According to PET-OMAD-S (machine-learned potential), CdIn2SiO6 (R-3) has a Hill-averaged shear modulus GH of 72.57 GPa, a VRH Young's modulus of 188.4 GPa, a stiffness matrix element C11 of 307.6 GPa, a stiffness matrix element C12 of 143.2 GPa, a stiffness matrix element C13 of 61.05 GPa and a stiffness matrix element C33 of 272.9 GPa.

At the DFT-PBEsol level, In2PAs (R-3m) shows a Hill-averaged shear modulus GH of 27.95 GPa, a VRH Young's modulus of 71.68 GPa, a stiffness matrix element C11 of 94.80 GPa, a stiffness matrix element C12 of 35.42 GPa, a stiffness matrix element C13 of 27.12 GPa and a stiffness matrix element C33 of 126.2 GPa.

At the PET-MAD-S 1.6 (machine-learned potential) level, InGaB3As5 (Cm) shows a Hill-averaged shear modulus GH of 66.03 GPa, a VRH Young's modulus of 161.0 GPa, a highest zone-center phonon frequency of the computed cell of 602.2 cm^-1, an alloy formation enthalpy from the Imm2 parent compounds InGa4As5 and InB4As5 of 66.39 meV per atom, a Voigt-Reuss-Hill Poisson ratio ν_VRH of 0.219 and an estimated Vickers hardness (empirical correlation) of 9.971 GPa.

At the MACE-MPA-0 (machine-learned potential) level, Sc2WC2 (C2/c) shows a Hill-averaged shear modulus GH of 88.94 GPa, a VRH Young's modulus of 225.7 GPa, a Voigt-Reuss-Hill Poisson ratio ν_VRH of 0.269, a longitudinal acoustic velocity (polycrystalline average) of 6.250 km s⁻¹, a polycrystalline transverse sound velocity of 3.515 km s⁻¹ and a Debye temperature (elastic) of 486.2 K.

According to PET-MAD-S 1.6 (machine-learned potential), Sc5Al3N8 (R-3m) has a Hill-averaged shear modulus GH of 165.3 GPa, a VRH Young's modulus of 395.1 GPa, a stiffness matrix element C11 of 450.5 GPa, a stiffness matrix element C12 of 112.3 GPa, a stiffness matrix element C13 of 81.23 GPa and a stiffness matrix element C33 of 492.3 GPa.

According to MACE-MPA-0 (machine-learned potential), V3In (Pm-3n) (remark: doubtful: the cell is unstable against strain in DFT) has a Hill-averaged shear modulus GH of 31.74 GPa, a VRH Young's modulus of 88.94 GPa, a stiffness matrix element C11 of 187.4 GPa, a stiffness matrix element C12 of 131.4 GPa, a stiffness matrix element C44 of 34.51 GPa and a Voigt-Reuss-Hill Poisson ratio ν_VRH of 0.401.

According to PET-OMat-S (machine-learned potential), V5Fe3 (Cmmm) has a Hill-averaged shear modulus GH of 85.95 GPa, a VRH Young's modulus of 224.7 GPa, a highest zone-center phonon frequency of the computed cell of 314.9 cm^-1, a Voigt-Reuss-Hill Poisson ratio ν_VRH of 0.307, a longitudinal acoustic velocity (polycrystalline average) of 6.529 km s⁻¹ and a polycrystalline transverse sound velocity of 3.444 km s⁻¹.

According to PET-OMat-S (machine-learned potential), PtPdNi2Si2 (P4mm) has a Hill-averaged shear modulus GH of 63.14 GPa, a VRH Young's modulus of 170.9 GPa, a stiffness matrix element C11 of 236.6 GPa, a stiffness matrix element C12 of 172.3 GPa, a stiffness matrix element C13 of 150.7 GPa and a stiffness matrix element C33 of 344.5 GPa.

At the PET-OMat-S (machine-learned potential) level, Ca2PdZn2 (Immm) shows a Hill-averaged shear modulus GH of 19.70 GPa, a VRH Young's modulus of 52.09 GPa, a Voigt-Reuss-Hill Poisson ratio ν_VRH of 0.322, a longitudinal acoustic velocity (polycrystalline average) of 4.006 km s⁻¹, a polycrystalline transverse sound velocity of 2.053 km s⁻¹ and a Debye temperature (elastic) of 242.3 K.

According to PET-OMat-S (machine-learned potential), BaCu2P4 (I4/mmm) has a Hill-averaged shear modulus GH of 36.85 GPa, a VRH Young's modulus of 95.47 GPa, a Voigt-Reuss-Hill Poisson ratio ν_VRH of 0.296, a longitudinal acoustic velocity (polycrystalline average) of 5.157 km s⁻¹, a polycrystalline transverse sound velocity of 2.778 km s⁻¹ and a Debye temperature (elastic) of 344.3 K.

According to DFT-PBEsol, KGaSn (P63/mmc) (remark: doubtful: the smearing may have much effect on the result) has a Hill-averaged shear modulus GH of 15.64 GPa, a VRH Young's modulus of 38.01 GPa and a stiffness matrix element C11 of 68.39 GPa.

According to PET-OMat-S (machine-learned potential), Al5N2P2Sb (R3m) has a Hill-averaged shear modulus GH of 34.59 GPa, a VRH Young's modulus of 91.16 GPa, a stiffness matrix element C11 of 119.1 GPa, a stiffness matrix element C12 of 39.63 GPa, a stiffness matrix element C13 of 74.82 GPa and a stiffness matrix element C33 of 170.5 GPa.